{"formula": "marcasite-type OsP2", "sg": "Pnnm", "xc": "PBEsol", "d_max from Os to its first coordination shell [angstrom]": 2.376}